Calculated properties

Formula & Symmetry & Case & Theory & DMFT plasma energy from the partial conductivity sum rule with a cutoff of 0.5 eV [eV] \\
\hline
FeCoAs$_2$ & Pmn2$_1$, #31 & double counting: fixed, bands: r2scan, kelvin: 600, wavelength: 5000 & r2SCAN+DMFT at 600 K with no U on the anions and a fixed double counting, paramagnetic, from the conductivity under 0.5 eV & 2.68 \\
DyFeB4 & Pbam & double counting: fixed, bands: r2scan, kelvin: 600, wavelength: 5000 & r2SCAN+DMFT at 600 K with a fixed double counting, paramagnetic, from the conductivity under 0.5 eV & 3.23 \\
Fe$_2$AlS$_4$ & Fd$\bar{3}$m, #227 & double counting: fixed, bands: r2scan, kelvin: 600, wavelength: 5000 & r2SCAN+DMFT at 600 K with no U on the anions and a fixed double counting, paramagnetic, from the conductivity under 0.5 eV & 1.65 \\
Mn$_5$FeAs$_4$ & P$\bar{4}$m2, #115 & double counting: fixed, bands: r2scan, kelvin: 600, wavelength: 5000 & r2SCAN+DMFT at 600 K with no U on the anions and a fixed double counting, paramagnetic, from the conductivity under 0.5 eV & 2.45 \\
Mn$_2$SbTe & P$\bar{6}$m2, #187 & double counting: fixed, bands: r2scan, kelvin: 600, wavelength: 5000 & r2SCAN+DMFT at 600 K with no U on the anions and a fixed double counting, paramagnetic, from the conductivity under 0.5 eV & 3.28 \\
Fe3Si & Fm-3m & double counting: fixed, bands: r2scan, kelvin: 600, wavelength: 5000 & r2SCAN+DMFT at 600 K with a fixed double counting, paramagnetic, from the conductivity under 0.5 eV & 3.55 \\
Ti$_3$N$_2$Cl$_2$ & R$\bar{3}$m, #166 & double counting: following, bands: r2scan, kelvin: 600, wavelength: 633 & r2SCAN+DMFT at 600 K with no U on the anions, paramagnetic, from the conductivity under 0.5 eV & 3.45 \\